Calculated properties

VSrF6 (space group No. 225) by MS-B86bl -> density of states within about 0.2 eV of the Fermi level 1.013 states/eV per atom, spin polarisation near the Fermi level 100 %, largest spin moment on one atom 1.020 μB
Ga3Hf2 (space group No. 63) by DFT (r2SCAN) -> density of states within about 0.2 eV of the Fermi level 0.373 states/eV per atom
Ni4Ta3 (space group No. 139), (110) biaxial strain, ε = -1.6% by DFT (PBEsol) -> density of states within about 0.2 eV of the Fermi level 0.512 states/eV per atom, energy relative to the unstrained cell 10.02 meV/atom, mean in-plane stress, positive in tension -7.708 GPa
WVTi3N5 (space group No. 160) by DFT (PBEsol) -> density of states within about 0.2 eV of the Fermi level 0.493 states/eV per atom